{"compound": "Zn2Hg2SeTe3", "space_group": "P-4m2", "system": "Cl at the Te position (ClTe) (next to 2 Hg and 2 Zn), 1 of 12 replaced", "method": "r2SCAN+D4+SOC", "remark": "doubtful: it includes the strain energy of another functional's geometry", "substitution energy E_sub [eV]": 0.05}
{"compound": "Al2In2As3Sb", "space_group": "P3m1", "system": "Ge at the Sb position (GeSb), 1 of 4 replaced", "method": "r2SCAN", "substitution energy E_sub [eV]": 0.94}
{"compound": "Pd5La3Si", "space_group": "C2/m", "system": "Co at the Pd position (CoPd) (12-fold site), 1 of 20 replaced", "method": "r2SCAN", "substitution energy E_sub [eV]": 1.51}
{"compound": "Ti3Ta5C8", "space_group": "C222", "system": "W at the Ti position (WTi) (site 2 of 2), 1 of 6 replaced", "method": "HSE06", "substitution energy E_sub [eV]": 2.65}
{"compound": "Fe2Si", "space_group": "P-3m1", "system": "Cr substituting for Fe (next to 3 Fe and 5 Si), 1 in 24", "method": "r2SCAN", "remark": "doubtful: it includes the strain energy of another functional's geometry", "substitution energy E_sub [eV]": 0.45}
{"compound": "AgAuC4N4", "space_group": "P2/c", "system": "As at the N position (AsN) (site 2 of 2), 1 of 16 replaced", "method": "AM05", "remark": "doubtful: it includes the strain energy of another functional's geometry", "substitution energy E_sub [eV]": 2.33}
{"compound": "Pb7S2Se3Te2", "space_group": "P-1", "system": "Br at the Se position (BrSe) (site 1 of 2), 1 of 6 replaced", "method": "rev-vdW-DF2", "remark": "doubtful: it includes the strain energy of another functional's geometry", "substitution energy E_sub [eV]": -0.15}
{"compound": "Mg8SrBa3", "space_group": "P3m1", "system": "K at the Ba position (KBa) (next to 3 Ba, 12 Mg and 1 Sr), 1 of 9 replaced", "method": "PET-MAD-S 1.6 (machine-learned potential)", "substitution energy E_sub [eV]": 0.81}
{"compound": "InAg2Au", "space_group": "P4/mmm", "system": "Pb at the In position (PbIn), 1 of 8 replaced", "method": "LDA", "remark": "doubtful: it includes the strain energy of another functional's geometry", "substitution energy E_sub [eV]": 0.84}
{"compound": "GaIrFeTi", "space_group": "F-43m", "system": "Ru at the Ir position (RuIr), 1 of 8 replaced", "method": "HSE06", "remark": "doubtful: it includes the strain energy of another functional's geometry", "substitution energy E_sub [eV]": 1.00}
{"compound": "delafossite CuLaO2", "system": "Cr at the Cu position (CrCu), 1 of 8 replaced", "method": "mBEEF", "remark": "doubtful: it includes the strain energy of another functional's geometry", "substitution energy E_sub [eV]": 0.04}
{"compound": "ZnLa2Mg", "space_group": "P4/mmm", "system": "Zr at the La position (ZrLa), 1 of 16 replaced", "method": "HSE06", "substitution energy E_sub [eV]": 1.04}
{"compound": "Ruddlesden-Popper ZrBa2O4", "space_group": "I4/mmm", "system": "W at the Zr position (WZr), 1 of 5 replaced", "method": "MS0", "remark": "doubtful: it includes the strain energy of another functional's geometry", "substitution energy E_sub [eV]": 5.90}
{"compound": "NbTa5N3", "space_group": "R3", "system": "Sb at the Ta position (SbTa) (site 3 of 3), 1 of 20 replaced", "method": "SCAN+rVV10", "remark": "doubtful: it includes the strain energy of another functional's geometry", "substitution energy E_sub [eV]": 3.24}
{"compound": "FeMnBaAs2", "space_group": "I-4m2", "system": "Cd at the Mn position (CdMn), 1 of 5 replaced", "method": "r2SCAN+rVV10", "remark": "doubtful: it includes the strain energy of another functional's geometry", "substitution energy E_sub [eV]": 0.39}
{"compound": "SnGe2Se2Te", "space_group": "P3m1", "system": "Sb at the Ge position (SbGe) (site 2 of 4), 1 of 12 replaced", "method": "r2SCAN+SOC", "remark": "doubtful: it includes the strain energy of another functional's geometry", "substitution energy E_sub [eV]": 0.63}
{"compound": "IrCuLaGe2", "space_group": "I-4m2", "system": "Co at the Ir position (CoIr), 1 of 5 replaced", "method": "r2SCAN+rVV10", "substitution energy E_sub [eV]": 0.38}
{"compound": "MnCo2CSn", "space_group": "P4/mmm", "system": "Ni at the Co position (NiCo), 1 of 12 replaced", "method": "MACE-MPA-0 (machine-learned potential)", "substitution energy E_sub [eV]": 0.17}
{"compound": "delafossite AgAlO2", "space_group": "R-3m", "system": "Hg substituting for Ag, 1 in 7", "method": "HSE06", "remark": "doubtful: it includes the strain energy of another functional's geometry", "substitution energy E_sub [eV]": 1.41}
{"compound": "rock-salt ZrC", "system": "Li at the Zr position (LiZr), 1 of 16 replaced", "method": "HSE06", "remark": "doubtful: it includes the strain energy of another functional's geometry", "substitution energy E_sub [eV]": 6.97}
{"compound": "Zn2Ag5Ca2", "space_group": "P4/mmm", "system": "Cd at the Zn position (CdZn), 1 of 8 replaced", "method": "WC", "remark": "doubtful: it includes the strain energy of another functional's geometry", "substitution energy E_sub [eV]": 0.19}
{"compound": "Ni3Cs2S4", "space_group": "P63/mmc", "system": "As at the S position (AsS) (site 1 of 2), 1 of 16 replaced", "method": "HSE06", "remark": "doubtful: it includes the strain energy of another functional's geometry", "substitution energy E_sub [eV]": 2.07}
{"compound": "Al4NiPt3Sr2", "space_group": "C222", "system": "Hf at the Sr position (HfSr), 1 of 6 replaced", "method": "rev-vdW-DF2", "substitution energy E_sub [eV]": 1.05}
{"compound": "Ag2MgGeS4", "space_group": "Pmn21", "system": "Sb at the Ge position (SbGe), 1 of 4 replaced", "method": "r2SCAN+D3(BJ)", "substitution energy E_sub [eV]": 1.61}